* asymmetric coincidence-site-lattice boundary Σ23 (5 -14 3)/(-5 -13 6) in bcc Mo, misoriented by 40.5°, with interstitial C, site ranked 17 of 82 from the most stable by a learned potential, 0.66 solute atoms per nm²: PBEsol (remark: not checked against measurements) solute segregation energy with respect to the most stable solute site in bulk Mo (negative for attraction) -1.41 eV